Task: estimate the GGA-PBE result for PbSiGe₂ (space group Cm).
Answer: average distance from Pb to its 4 nearest neighbors 2.750 angstrom